1. short-circuited W(110)/Pca2_1-Hf0.5Zr0.5O2(001)/W(110) heterostructure, 8 cation planes thick, ordered alloy, bcc W strained to fit the film, abrupt single-domain model, polarization counted from cubic fluorite, polarized from bottom to top, with one added O atom in the top electrode, one per 79 Å², neutral cell: r²SCAN+rVV10 (remark: not checked against measurements) formation energy of the added O (relative to O2 at 0 K, uncorrected) -1.46 eV, number of electrons that the defect gives the bottom electrode's own atoms (Bader) -0.05, number of electrons that the defect gives the top electrode's own atoms (Bader) -1.13, Bader charge of the added O -1.18 e, depth of the added O past the electrode's first metal plane 1.18 Å
2. short-circuited Mo(110)/Pca2_1-Hf0.5Zr0.5O2(001)/Mo(110) heterostructure, t = 8 cation planes, ordered alloy, bcc Mo lattice-matched to the film by strain, abrupt single-domain model, P counted from cubic fluorite and pointing bottom to top, interstitial O between planes 6 and 7 (cation planes, from the bottom), one per 79 Å² of interface, uncharged cell: PBEsol with a finer k-mesh on r²SCAN+rVV10 geometries (remark: not checked against measurements; includes a change in the film far from the defect) formation energy of the added O (relative to O2 at 0 K, uncorrected) -1.73 eV